Calculated properties

Crystal & Space group & Theory & Energy relative to the Cmcm structure [meV/atom] \\
\hline
cubic LaAlO3 & Pm-3m & MACE-MPA-0+D3(BJ) (machine-learned potential) & -61.18 \\
alpha-cristobalite SiO$_2$ & P4$_1$2$_1$2, tetragonal & AM05 & -29.69 \\